Calculations on half-Heusler ScPdSb with r2SCAN+SOC (remark: The undoped crystal's own electrons and holes change the coefficient by 10 μV/K or more up to 10¹⁸ per cm³ at 300 K, up to 10¹⁹ at 600 K and up to 10²⁰ at 900 K, and the second set's often at heavier doping and lower temperature too. Those values hang on the gap, and on giving electrons and holes the same relaxation time. HSE06 gives these bands a gap of 0.40 eV) yield a undoped carriers of each sign (300 K) of 1.9e+17 per cm³, a undoped carriers of each sign (600 K) of 7.7e+18 per cm³ and a undoped carriers of each sign (900 K) of 3.4e+19 per cm³.

With r2SCAN+SOC, we obtain for Ag5PTe2S4 (space group Amm2) (remark: The undoped crystal's own electrons and holes change the coefficient by 10 μV/K or more up to 10²⁰ per cm³ at 300 K, up to 10²¹ at 600 K and up to 10²¹ at 900 K, and the second set's often at heavier doping and lower temperature too. Those values, of which some even have their sign reversed, hang on the overlap, and on giving electrons and holes the same relaxation time. r2SCAN can close a real gap. HSE06 gives these bands a gap of 0.16 eV) a undoped carriers of each sign (300 K) of 3.5e+19 per cm³, a undoped carriers of each sign (600 K) of 9.3e+19 per cm³ and a undoped carriers of each sign (900 K) of 1.8e+20 per cm³.